Simulation summary

the intermediate in the aqueous cleavage of the In-Sb bond of In(OH)2(H2O)-SbH2 (a cluster model of InSb) by water, 3 further explicit waters, in pure water, hydrolysis; at this point: with the bond broken and no new group other than water on the metal by B3LYP-D4/C-PCM → internuclear distance of the scissile In–Sb bond to the leaving group 4.705 Å